Calculated properties

[optB86b-vdW] GaSe homobilayer, both layers in the same orientation, stacked AbbA AbbA, compressive normal stress of 4 GPa across the layers, letters run bottom to top, capital letters denote anions (remark: not checked against measurements; sensitive to the choice of valence shells): energy (enthalpy) relative to AbbA BccB stacking = 266.54 meV per unit cell, interlayer spacing between the facing atomic planes = 3.393 Å